Simulation summary

KLaHf₂O₆ [P4/mmm] by PBEsol → average volume per atom 14 Å^3/atom
ZrNbNO₃ [P2₁] by GW (G0W0 from PBEsol) → theoretical band gap 3.6 eV